When SnHf₂SSe₅ (Cm, no. 8) is calculated with r²SCAN+D3(BJ) (remark: doubtful), the average electron effective mass is 0.62 m_0.

When In₂Ga₃Al₂As₇ (R3m, no. 160) is calculated with PET-OMat-S (machine-learned potential), the incompressibility is 57 GPa.

When Ga₂AlAs₃ (C222, no. 21) is calculated with PBEsol, the aggregate shear-wave velocity VS is 2.966 km/s, the θD from the mean sound velocity is 345.8 K and the hole effective mass mh* harmonically averaged over directions is 0.128 m_0.

When FePt2Pd6 (C2/m) (+4.5% shear strain between [001] and [010]) is calculated with vdW-DF2, the density of electronic states g(E) within roughly 0.2 eV on either side of the Fermi level is 1.085 states/eV per atom, the spin polarisation of the electronic states near the Fermi level is -11.24 % and the highest spin moment of any atom is 3.148 μ_B.